Computed values

| formula | symmetry | case | theory | result |
|---|---|---|---|---|
| LaCo4B | P6/mmm, #191 | Sr incorporated on the La sublattice (SrLa) (20-fold site), on 1 of 6 sublattice sites | PBEsol+DMFT | maximum PM-phase persistent d-shell moment 1.301 μB; max. instantaneous d moment 1.749 μB |
| Ir2Ni | I4/mmm, #139 | - | PBEsol+DMFT | maximum PM-phase persistent d-shell moment 0.120 μB; max. instantaneous d moment 1.062 μB; quasiparticle mass renormalisation 1.174 |
| Mn6CN2 | P-31m, #162 | P incorporated on the N sublattice (PN), on 1 of 6 sublattice sites | PBEsol+DMFT | maximum PM-phase persistent d-shell moment 2.618 μB; max. instantaneous d moment 3.063 μB |
| CaMnRhP2 | I-4m2, #119 | (100)-oriented surface, film 7.9 angstroms in thickness | PBEsol+DMFT | maximum PM-phase persistent d-shell moment 2.805 μB; max. instantaneous d moment 3.095 μB |